Computed values

Compound	System	Functional	Remark	l = 0 component of the spin population in the atom's PAW augmentation sphere [electrons]	on-site p spin magnetisation within the PAW radius [electrons]	on-site d spin population (PAW sphere) [electrons]
amorphous InGaZnO4 of low density (4.75 g/cm³)	In atom (neighbours O at 2.05, 2.07, 2.10, 2.18 and 2.28 Å; nearest metal Zn at 3.00 Å; 3.04 Å from the defect) at interstitial H (charge 0; as H on metal; nearest metals Zn at 1.7 Å, In at 2.6 Å, In at 2.8 Å, In at 3.0 Å and Ga at 3.2 Å)	r2SCAN meta-GGA	a learned potential made the glass; the structure isn't a minimum in HSE06; this form is never the stable one in HSE06	-0.001	-0.001	0.000